{"compound": "bare AlN(10-10)", "system": "ordered monolayer of C6H6O (R-OH → RO* + H*, R = phenyl, H* on a surface anion), 2.59 molecules per nm², 2 per cell", "method": "rev-vdW-DF2", "remark": "this kind of calculation missed its lab check", "monolayer height, measured from the uncoated surface's highest atom to the molecules' highest atom with H omitted [Å]": 3.7}
{"compound": "bare GaN(10-10) surface", "system": "ordered monolayer of the sulfonic acid C8H18O3S (R-SO3H → RSO3* + H*, R = octyl, H* on a surface anion), 3.04 × 10¹⁴ molecules/cm², 1 per cell", "method": "rev-vdW-DF2", "remark": "this kind of calculation missed its lab check", "monolayer height, measured from the uncoated surface's highest atom to the molecules' highest atom with H omitted [Å]": 8.8}